First-principles data

transition-state theory on r²SCAN+rVV10 gives one CO2 molecule in BSG dielectric containing four boron atoms per 15 silicon atoms (represented by Si30B8O72) (at one cell's bottleneck, in a ring of 6 Si, 2 B and 8 O atoms, centred 1.98 Å from the nearest atom of the undisturbed glass, closest contact C to O 2.32 Å) (remark: not checked against measurements; the glass is a bond-switching model; may hold only below about 10^4 Pa; uncertain by an order of magnitude or more; a real film may be far more permeable) a common logarithm of that cell's permeation coefficient in mol/(m s Pa) for a dilute gas at 25 °C of -28.9.

transition-state theory on r²SCAN+rVV10 predicts that one He atom in glassy GeSe2 (remark: not checked against measurements; a learned potential made the glass; uncertain by an order of magnitude or more; a real film may be far more permeable) has a decadic logarithm of the gas permeability coefficient in mol/(m s Pa), low-concentration limit, 25 °C, median of 5 model cells of -18.3, a decadic logarithm of the gas permeability coefficient in mol/(m s Pa), low-concentration limit, 200 °C, median of 5 model cells of -16.4 and a decadic logarithm of the gas permeability coefficient in mol/(m s Pa), low-concentration limit, 400 °C, median of 5 model cells of -15.4.

transition-state theory on rev-vdW-DF2 on r²SCAN+rVV10 geometries gives one N2 molecule in amorphous InGaZnO4 (remark: not checked against measurements; a learned potential made the glass; uncertain by an order of magnitude or more; a real film may be far more permeable; in some cells the gas reacts beyond the saddle, or the gas is partly an ion, which semilocal DFT favours, or a lower path may be missing, or what the saddle joins is unconfirmed, or the barrier is only a lower bound for its path, or one of the path's saddles is unconfirmed, so the barrier may be too low) a decadic logarithm of the gas permeability coefficient in mol/(m s Pa), low-concentration limit, 25 °C, median of 5 model cells of -80.1, a decadic logarithm of the gas permeability coefficient in mol/(m s Pa), low-concentration limit, 200 °C, median of 5 model cells of -55.9 and a decadic logarithm of the gas permeability coefficient in mol/(m s Pa), low-concentration limit, 400 °C, median of 5 model cells of -43.6.

transition-state theory on r²SCAN+rVV10 predicts that one N2 molecule in glassy TiO2 (at one cell's bottleneck, in a ring of 7 Ti and 7 O atoms, centred 0.75 Å from the nearest atom of the undisturbed glass, closest contact N to O 2.07 Å) (remark: not checked against measurements; a learned potential made the glass; bonds of the glass change; a lower path may be missing; uncertain by an order of magnitude or more; a real film may be far more permeable) has a common logarithm of that cell's permeation coefficient in mol/(m s Pa) for a dilute gas at 25 °C of -84.5, a common logarithm of that cell's permeation coefficient in mol/(m s Pa) for a dilute gas at 200 °C of -59.1 and a common logarithm of that cell's permeation coefficient in mol/(m s Pa) for a dilute gas at 400 °C of -46.1.

transition-state theory on r²SCAN+rVV10 gives one Ne atom in amorphous ZnSnO3 (at one cell's bottleneck, in a ring of 2 Sn, 4 Zn and 6 O atoms, centred 1.44 Å from the nearest atom of the undisturbed glass, closest contact Ne to O 2.18 Å) (remark: not checked against measurements; a learned potential made the glass; bonds of the glass change; uncertain by an order of magnitude or more; a real film may be far more permeable) a common logarithm of that cell's permeation coefficient in mol/(m s Pa) for a dilute gas at 25 °C of -57.5, a common logarithm of that cell's permeation coefficient in mol/(m s Pa) for a dilute gas at 200 °C of -41.4 and a common logarithm of that cell's permeation coefficient in mol/(m s Pa) for a dilute gas at 400 °C of -33.3.

transition-state theory on r²SCAN+rVV10 gives one Kr atom in glassy MgSiO3 (at one cell's bottleneck, in a ring of 4 Mg, 3 Si and 7 O atoms, centred 1.56 Å from the nearest atom of the undisturbed glass, closest contact Kr to O 2.58 Å) (remark: not checked against measurements; a learned potential made the glass; bonds of the glass change; a lower path may be missing; uncertain by an order of magnitude or more; a real film may be far more permeable) a common logarithm of that cell's permeation coefficient in mol/(m s Pa) for a dilute gas at 25 °C of -80.5, a common logarithm of that cell's permeation coefficient in mol/(m s Pa) for a dilute gas at 200 °C of -56.1, a common logarithm of that cell's permeation coefficient in mol/(m s Pa) for a dilute gas at 400 °C of -43.7 and a common logarithm of that cell's permeation coefficient in mol/(m s Pa) for a dilute gas at 900 °C of -31.2.

transition-state theory on r²SCAN+rVV10 gives one NH3 molecule in SiOₓ (amorphous, x = 1.5, cell formula Si44O66) (at the migration bottleneck of one glass model, centred 2.77 Å from the nearest atom before gas insertion, tightest contact 2.32 Å from guest H to host O) (remark: not checked against measurements; the glass is a bond-switching model; for the intact gas, which may also react with the glass; the gas only turns or shifts at the saddle; one of the path's saddles is unconfirmed, so the barrier may be too low; uncertain by an order of magnitude or more; a real film may be far more permeable) a common logarithm of that cell's permeation coefficient in mol/(m s Pa) for a dilute gas at 200 °C of -15.1, a common logarithm of that cell's permeation coefficient in mol/(m s Pa) for a dilute gas at 400 °C of -14.8 and a common logarithm of that cell's permeation coefficient in mol/(m s Pa) for a dilute gas at 900 °C of -14.4.

transition-state theory on r²SCAN+rVV10 gives one Ar atom in glassy Y2O3 (at one cell's bottleneck, in a ring of 5 Y and 5 O atoms, centred 1.91 Å from the nearest atom of the undisturbed glass, closest contact Ar to O 2.38 Å) (remark: not checked against measurements; a learned potential made the glass; bonds of the glass change; uncertain by an order of magnitude or more; a real film may be far more permeable) a common logarithm of that cell's permeation coefficient in mol/(m s Pa) for a dilute gas at 25 °C of -65.8, a common logarithm of that cell's permeation coefficient in mol/(m s Pa) for a dilute gas at 200 °C of -46.8 and a common logarithm of that cell's permeation coefficient in mol/(m s Pa) for a dilute gas at 400 °C of -37.2.